Crystal; Space group; Functional; Energy below which phonons contribute half of the electrical resistivity at 77 K [meV]
YPd2In; Fm-3m; DFT-r2SCAN; 5.9
rock-salt scandium monophosphide; Fm-3m; DFT-r2SCAN; 25
HfAsS; Immm; DFT-r2SCAN; 13
TbCu4Al8; I4/mmm; DFT-r2SCAN; 14
Th2Pd; I4/mcm; DFT-r2SCAN; 7.9
SrAu2Al2; P4/nmm; DFT-r2SCAN; 6.5
ZrTi2N; Cmmm; DFT-r2SCAN; 21
LaRh2Ga2; P4/nmm; DFT-r2SCAN; 5.0
ZrCu2Zn; Fm-3m; DFT-r2SCAN; 8.5
Y2HfN3; Immm; PBEsol + SOC; 16
Ta4NbW; P4/mmm; DFT-r2SCAN; 14
Ca2Au6Ge3; P-62m; PBEsol + SOC; 5.5
312 MAX phase Ti3SnC2; -; DFT-r2SCAN; 17
MoNiP2; P6_3/mmc; DFT-r2SCAN; 18
La2Mg4RuAg; Amm2; DFT-r2SCAN; 8.4
CaRhSn2; Cmcm; DFT-r2SCAN; 11